Simulation summary

Crystal & Space group & System & Method & Result \\
\hline
AuGeAs$_{2}$ & C2/m, no. 12 & under biaxial strain of +1% in the (100) plane & GGA-PBEsol & density of states within about 0.2 eV of the Fermi level 0.322 states/eV per atom; mean Fermi velocity 9.007 10⁵ m/s; energy relative to the unstrained cell 2.093 meV/atom; mean in-plane stress, positive in tension 1.735 GPa \\
Na3Sr2CaAsSb2 & Amm2 & - & GGA-PBEsol & formation energy -0.83 eV per atom \\
Pt$_{2}$RhAl & P4/mmm, no. 123 & - & r2SCAN+rVV10 & computed band gap 0.00 eV \\
Sc3In3BN7 & R3m & - & GGA-PBEsol & formation energy -0.54 eV per atom \\